Calculated properties

With r²SCAN+U, we obtain for NiScRhO5 (P21/c) a density of 5.46 g/cc, an E_compound − E_competing phases of 96 meV atom⁻¹ and a D(EF) of 0.11 per eV per atom.